With r2SCAN meta-GGA, we obtain for copper replacing indium (CuIn) in ordered In0.25Al0.75P (P-43m, no. 215) (ordered alloy) a Bader charge of the Cu atom (defect charge -1) of 0.37 e and a Bader charge of the Cu atom (defect charge -2) of 0.27 e.